First-principles data

GGA-PBEsol gives InScSi₂O₇ (C2) a computed band gap Eg of 3.77 eV.

r²SCAN predicts that TaLaO₄ (Cmc2₁) (remark: doubtful: it includes the strain energy of another functional's geometry) has a formation enthalpy of -3.56 eV per atom.

rev-vdW-DF2 gives a 2D form of MoSeTe (P6₃mc) (2 layers) a computed band gap Eg of 0.77 eV.

PBE+rVV10L gives Al₃ScY₂La₂O₁₂ (P4̄) a me* of 0.72 m₀.